Computed values

## AgAl3 in P63/mmc, on the lattice of RuAl3
r2SCAN results
average nearest-neighbor distance ⟨dNN⟩: 2.511 Å
average distance from the Ag site to its 11 nearest neighbors: 2.657 Å